DFT results

optB88-vdW//rev-vdW-DF2 predicts that the reaction Cu(acac)2* → Cu(acac)* + acac* on Al-terminated θ-CuAl2(001) precovered with 1.6 CH3CH(CH2)CH3 per nm² (1.83 nm² cell, acac: acetylacetonate) (remark: the same calculation in rev-vdW-DF2 missed its lab check on clean surfaces' barriers; a bond is so stretched that an adsorbate may be little more than its pieces; the layer rearranges into a lower form than its reference; a pose with a barely broken bond is lower; an adsorbed state may be short-lived; it may split as it lands; the surface itself rearranges; counts from the reactant's rearranged layer; no saddle, as the path falls straight to the products; the top lies below the separated reactants or products) has an energy of the proposed path's top above the adsorbed reactant of -0.05 eV.
r²SCAN+rVV10 predicts that Ti(NMe2)4 adsorbed on bare InP(110) (non-dissociative adsorption, θ = 0.68 nm⁻²) has a deformation energy of the surface of 0.34 eV, a deformation energy of the adsorbate of 1.29 eV, an interaction energy of the deformed adsorbate and surface of -3.25 eV and a nonlocal dispersion term of the adsorption energy of -0.80 eV.
r2SCAN predicts that an O atom (neighbours Ga at 1.82 Å (which has 4 O), In at 2.11 Å (6 O), In at 2.21 Å (4 O); 2.77 Å from the defect) at interstitial H (charge -1; as H on metal; nearest metals In at 1.7 Å, Zn at 2.8 Å, In at 3.1 Å, Ga at 3.2 Å and Ga at 3.2 Å) in amorphous In-Ga-Zn oxide (In:Ga:Zn = 3:2:1) (remark: such values missed their lab check; a learned potential made the glass; usually not the lowest form at this charge; the sign means little, as η is near 1) has a quadrupole coupling C_Q of ¹⁷O of -3.78 MHz and a field-gradient asymmetry η of 0.93.
r2SCAN predicts that interstitial Si in β-Si3N4 (spin-polarized, total moment 0 μB at charge state -2 and 1 μB at charge state -3) (remark: a lower electronic state was found; from an extrapolated curve; such values missed their lab check) has a relaxation energy (charge -3, from the geometry of charge -2) of 0.49 eV.
PBEsol predicts that the step along [011] on the (100) surface of Cu in Fm-3m (unreconstructed, one layer high, from the vicinal (3 -1 1) surface with terraces 3.8 Å wide) (remark: the same calculation in r2SCAN+rVV10 missed its lab check) has a step formation energy per period of 186 meV and a step formation energy per length of 73.8 meV/Å.
rev-vdW-DF2 predicts that an ordered monolayer of the amine C18H39N (R-NH2 → RNH2*, R = octadecyl) on bare anatase TiO2(101) (3.45 molecules per nm², 2 per cell) (remark: this kind of calculation missed its lab check; such changes were mostly too negative) has a change in work function on coating (the step in the vacuum level, with no band bending) of -2.18 eV.
harmonic transition-state theory on rev-vdW-DF2 gives the reaction Ni(acac)2* → Ni(acac)* + acac* on Ni/Si-terminated NiSi(111) (acac: acetylacetonate) (remark: this method missed its lab check on barriers; an adsorbed state has a lower form, perhaps behind a barrier; DFT didn't follow the whole path) a log10 of the forward rate constant in s⁻¹ (200 °C) of 11.9, a log10 of the forward rate constant in s⁻¹ (300 °C) of 12.0 and a log10 of the forward rate constant in s⁻¹ (400 °C) of 12.0.
r²SCAN on r²SCAN+rVV10 geometries predicts that an F atom (bonded to 3 Mo of the surface; one of 6 alike) of reacted SF6 (split into S (on Mo) and 6 × F (on Mo)) on adsorbate-free Mo(110) (at a coverage of 0.89/nm²) (remark: other products may be lower) has a Bader charge of F (ground state) of -0.74 e, a Bader charge of F (with the core hole, counting its charge) of -0.07 e, an adsorbate's gain of Bader electrons with the core hole (which overstates the charge transfer) of 0.38 and a range of the initial-state F 1s shifts over the like atoms (highest less lowest) of 0.16 eV.
RPBE ΔSCF on r²SCAN+rVV10 geometries predicts that a surface Ru atom (bonded to 6 Al and 4 Ru, and to N and O of the adsorbate; level with the adsorbate-free surface's top heavy atom) beside reacted NO (split into N (on Al and Ru) and O (on Al and Ru)) on bare RuAl(110) (coverage 1.00 per nm²) (remark: its lab check passed, but had no case like this; its calibration, in a metal, may not carry over; other products may be lower) has a core-level Ru 3d5/2 binding energy (from the Fermi level, calibrated to one measured line) of 279.38 eV.
r²SCAN+rVV10 gives the clean AlN(10-10) surface after uptake of 4.3 Cl atoms/nm² (surface area of 0.93 nm² per cell) (remark: a rebuilt layer, which a real surface needn't reach) a mean Bader charge (added Cl bonded to 1 Al) of -0.84 e and a mean Cl-Al bond length (added Cl bonded to 1 Al) of 2.118 Å.
r²SCAN+rVV10 predicts that vacancy-compensated Sr-doped Pca2₁ HfO2, Sr on 6.25% of cation sites and vacancies on 3.12% of O sites ((111) film, εxx = εyy = -2%, single SQS cell (Hf30Sr2O62)) (remark: not checked against measurements) has a mean static permittivity (at fixed strain) of 21.4, a static permittivity normal to the film (at fixed strain) of 24.3, a mean optical permittivity of 4.63, a static permittivity along the long axis a (at fixed strain) of 18.7, a static permittivity along b (at fixed strain) of 20.7 and a static permittivity along the polar axis c (at fixed strain) of 25.0.
optB88-vdW//PBE0-D3(BJ) gives the gas-phase reaction CH3C(CH2)NC(CH3)NC(CH3)CH3 → CH3C(CH2)NCCH3 + CH3C(CH3)N (remark: not checked against measurements) a reaction enthalpy at 298 K of 317.1 kJ/mol.
r²SCAN ΔSCF on r²SCAN+rVV10 geometries predicts that a P atom (bonded to 3 Ru of the surface) of reacted PCl3 (split into P (on Ru) and 3 × Cl (on Ru)) on adsorbate-free Ru(0001) (at a coverage of 0.99/nm²) (remark: its lab check passed, but had no case like this; other products may be lower) has a core-level P 2p3/2 binding energy (from the Fermi level, calibrated to one measured line) of 128.17 eV.
ωB97M-V with measured sublimation enthalpies and rev-vdW-DF2's formation energy of the solid predicts that the reaction IrH(PF3)4(g) + SiH4(g) → IrSi(s) + 4 PF3(g) + 5/2 H2(g) (remark: this method missed its lab check) has a reaction enthalpy at 298 K of 0.89 eV.
transition-state theory on rev-vdW-DF2//r²SCAN+rVV10 gives the reaction Ta(NMe2)5 → Ta(NMe2)4* + NMe2* (Ta(NMe2)5 = pentakis(dimethylamido)tantalum) at a full inhibitor layer of bis(dimethylamino)dimethylsilane (bound by SiMe2(NMe2)2 → SiC4H12N* + C2H6N*; 1.3 per nm²), less one molecule per cell, on clean tungsten (110) surface (1.48 nm² surface unit cell, gas-phase pressure of 10 Pa) (remark: not checked against measurements; its electronic state is in doubt; with estimated vibrations) a Arrhenius activation energy of the reaction from the adsorbed state (250 °C) of 0.98 eV and a log10 of the rate constant of the reaction from the adsorbed state in s⁻¹ (250 °C) of 0.2.
RPBE on r²SCAN geometries gives the recoil ejection of Ge from the surface of pristine Si0.5Ge0.5(100) in the p(2×2) asymmetric-dimer configuration (kick 25° from the outward normal at a random open azimuth to the Ge atom, which has 2 Ge-Ge and 1 Ge-Si bonds to the surface and is outermost, 1.22 nm² cell at 0 K) (remark: not checked against measurements) a frozen-atom removal energy (to take neutral Ge far away with every atom frozen) of 4.74 eV.
RPBE predicts that Cl at the metal/ceramic-type coincidence boundary joining Ir(111) to the Si-terminated (111) face of 3C-SiC (one solute per 0.77 nm² of interface, lattice-matched at 4:3 surface cells with a 30° twist, mismatch strain of 1.9% and 1.9% taken up by SiC) (remark: not checked against measurements; an idealized interface, with no sites tried inside the SiC) has a segregation energy from a substitutional site in bulk Ir (negative if bound) (most stable site) of -1.84 eV.
harmonic transition-state theory on optB88-vdW//rev-vdW-DF2 gives the reaction CH3OH* → CH3O* + H* on Al/Co-terminated CoAl(110) (remark: the same calculation in rev-vdW-DF2 missed its lab check on barriers) a log10 of the forward rate constant in s⁻¹ (200 °C) of 9.5, a log10 of the forward rate constant in s⁻¹ (300 °C) of 10.0, a log10 of the forward rate constant in s⁻¹ (400 °C) of 10.4, a log10 of the backward rate constant in s⁻¹ (300 °C, per site at unit coverages) of -0.8 and a log10 of the reaction probability per collision from the gas (300 °C) of -0.6.
r2SCAN gives Al in place of Sc at the Al3Sc(111) / TaN(0001) (WC-type, Ta-terminated) coincidence interface (1 antisite/0.87 nm², 1:4 surface-cell match, twist angle 0°, strain in TaN of -1.6% and -1.6%) (remark: not checked against measurements; an idealized interface, with no sites tried inside the TaN) a segregation energy from a substitutional site in bulk Al3Sc (negative if bound) (most stable site) of -0.94 eV.
r²SCAN+rVV10 gives the reaction Si-H* + SiHCl3 → Si-Cl* + SiH2Cl2 on H-terminated Si(100)-(2×1), one H per surface dimer atom (A = 1.18 nm² per cell) (remark: not checked against measurements) a reaction energy (from the separated reactants to the adsorbed products) of -0.22 eV, a reaction energy (from the separated reactants to the separated products) of 0.03 eV and a desorption energy of the gaseous product of 0.25 eV.
r²SCAN+rVV10 gives the reaction Si-N + H2 → Si-H + H-N of one molecule with one Si-N bond in a-SiCN:H (39 at.% H, Si36N22C28H54) (one site selected as typical, initial bond length 1.77 Å, attacked Si linked to 1 N and 3 C, leaving-group N to 3 Si at 113° and 119° to the bond being broken) (remark: the glass is a bond-switching model) a zero-point correction to the energy of the molecule beside the bond before it reacts (relative to the free gas and the empty glass) of 0.03 eV and a zero-point correction to the reaction energy (from the free gas and the empty glass) of 0.25 eV.
HSE06 on r²SCAN geometries gives SiGe (F-43m) with Al on 3.7% of the Si sites (8.7×10²⁰ cm⁻³) (ordered alloy, periodic array of neutral dopants, at the undoped r2SCAN lattice, no spin-orbit coupling) (remark: this method missed its lab check) an optical effective mass (undoped host with as many holes in rigid bands) of 0.329 m_e and a unscreened plasma energy (undoped host with as many holes in rigid bands) of 1.91 eV.
HSE06 (relaxed in HSE06) gives a hole-induced peroxide defect (self-trapped holes, net charge +2) in amorphous In-Ga-Zn oxide of atomic ratio In:Ga:Zn = 1:2:1 (residing within a few Å of an O atom with states at the top of the valence band, original first shell: Zn at 1.89, 1.92 and 1.94 Å) (remark: a learned potential made the glass; not checked against measurements, and a related check on crystals missed; one site in one model; includes a lasting rearrangement of the glass) a transition level below conduction band (+2/0) of 2.05 eV, a transition level below conduction band (+2/+1) of 1.73 eV, a transition level above valence band (+2/0) of 0.79 eV and a transition level above valence band (+2/+1) of 1.12 eV.
r²SCAN-D4//ωB97X-D3(BJ) gives the gas-phase dissociative ionization e⁻ + HCOOMe → CH2OCHO + H⁺ + 2 e⁻ (parent molecule: methyl formate) a thermochemical threshold energy at 0 K of 17.58 eV.
r²SCAN on HSE06 geometries predicts that substitutional O in cubic diamond (C) (charge +1, spin 1/2, about C3v symmetry, nucleus: C with 4 C at 1.53 to 1.54 Å, 3.71 Å from the atom with the most spin, mean of 3 alike) has a net spin on the atom (in its Voronoi cell) of 0.011 electrons.
PBEsol ΔSCF on r²SCAN+rVV10 geometries predicts that a C atom (in CH5AlN; bonded to 3 H and Al) of the adsorbed product of the step O-AlMe2* + NH3 → O-AlMe(NH2)* + CH4 (earlier: AlMe3 monomer binds at O-H and loses Me as CH4) on SiO2(101) (α-cristobalite, single SiOH: 4.9 nm⁻²) (at a coverage of 0.61/nm²) (remark: its lab check passed, but had no case like this; the product may have lower forms) has a core-level C 1s binding energy (from the vacuum level of the adsorbate-free surface, calibrated to one measured line) of 289.13 eV.
scalar-relativistic Hartree-Fock gives the sulfur–chromium neutral-atom pair in isolation (collision treated classically, repulsive wall only, lowest state found, as a function of relative translational energy) (remark: not checked against measurements) a momentum-transfer cross section (at 100 eV) of 3.16 Å², a momentum-transfer cross section (at 300 eV) of 1.86 Å², a momentum-transfer cross section (at 1000 eV) of 0.900 Å² and a momentum-transfer cross section (at 3000 eV) of 0.406 Å².
r²SCAN+rVV10 gives tin-alloyed rutile TiO2 containing 4 Sn in place of Ti per 8 formula units (SG Cm, 1 SQS cell, unstressed, ideal-rutile axes a ≤ b) (remark: not checked against measurements; undoped rutile TiO2 comes out much too soft; includes local shifts around the defects) a mean polar displacement of Ti along a of 0.045 Å, a mean polar displacement of Ti along b of 0.045 Å and a mean polar displacement of Ti along c of 0.004 Å.
rev-vdW-DF2 gives I in place of one Al atom in the top plane of the Al/Ni-terminated NiAl(110) surface (I relaxes off the site) (remark: this method missed its lab check on pure metals; metastable, as the impurity lies lower away from the site) a substitution energy (I taken from gaseous HI minus ½ H2, Al returned to solid Al) of 0.44 eV and a segregation energy (from the like site 4.2 Å deep, negative if this site is favored) of -3.95 eV.
r2SCAN gives the nearest metal to an H on metal at an O vacancy holding one H (charge -1; with two electrons trapped on metals) in a-InGaZnO (In:Ga:Zn = 1:1:4) (remark: such values missed their lab check; a learned potential made the glass; most sites may ionize in a larger cell; some sites include a lasting rearrangement of the glass; most sites are probably less stable than at charge +1) a size of the quadrupole coupling C_Q of ⁶⁷Zn (mean over 8 sites where that is Zn) of 17.2 MHz, a size of the quadrupole coupling C_Q of ⁶⁷Zn (lowest of 8 sites where that is Zn) of 6.7 MHz, a size of the quadrupole coupling C_Q of ⁶⁷Zn (highest of 8 sites where that is Zn) of 33.2 MHz, a scatter (1σ) of the size of the quadrupole coupling C_Q of ⁶⁷Zn (over 8 sites where that is Zn) of 8.2 MHz, a size of the quadrupole coupling C_Q of ⁷¹Ga (mean over 4 sites where that is Ga) of 15.7 MHz and a size of the quadrupole coupling C_Q of ⁷¹Ga (lowest of 4 sites where that is Ga) of 12.7 MHz.
ωB97X-D3(BJ) gives the transition structure for formation of NbHCl4 and SiCl(CH3)3 via gas-phase ligand exchange of NbCl5 with SiH(CH3)3 (on the singlet surface) a magnitude of the imaginary frequency of 164 cm-1, a Nb-Si distance (additional bond between the two reactants) of 3.29 Å, a Nb-Si Mayer bond order (additional bond between the two reactants) of 0.18 and a total Hirshfeld charge on the first reactant's atoms of -0.08 e.
ωB97M-V//ωB97X-D3(BJ) predicts that gaseous HfCl(OH)3 (name: chlorotrihydroxohafnium) (remark: not checked against measurements) has a vertical ionization energy of 11.15 eV and an adiabatic ionization energy of 10.62 eV.